Formula  Symmetry  Method  ΔHf [eV per atom]
Ba7O64Se8SnV16  Pm, monoclinic  r2SCAN meta-GGA  -2.27
Y2HgS4  Fd-3m  r2SCAN meta-GGA  -1.77
As2O9Zr2  Cmcm, orthorhombic  r2SCAN meta-GGA  -2.32
CuMg  P63/mmc, hexagonal  r2SCAN meta-GGA  -0.08
Br5F11Pt4  P1, triclinic  r2SCAN+rVV10  -1.12
Na2GeS3  P21/c  r2SCAN+rVV10  -1.00
Y2Se2S  Pnma  r2SCAN+rVV10  -2.26
C2N2NbScZr2  R-3m, rhombohedral  r2SCAN meta-GGA  -1.49
Bi2CaTe4  R-3m, rhombohedral  r2SCAN+rVV10  -0.72
Ga3NaNiY  I-4m2, tetragonal  r2SCAN meta-GGA  -0.45
Cd3Se2Te  P3m1, trigonal  r2SCAN+rVV10  -0.64
LuO(OH)  Pnma  r2SCAN meta-GGA  -2.77